{"compound": "WHfCAl", "space_group": "R3m", "method": "LDA", "N(E) within ~0.2 eV of EF [states/eV per atom]": 0.449, "⟨vF⟩ [10⁵ m/s]": 3.965}
{"compound": "BaFe2ZrO6", "space_group": "P4/mmm", "method": "r2SCAN", "N(E) within ~0.2 eV of EF [states/eV per atom]": 0.450, "spin polarisation of the electronic states near the Fermi level [%]": -61.12, "largest on-site spin moment [μ_B]": 3.535}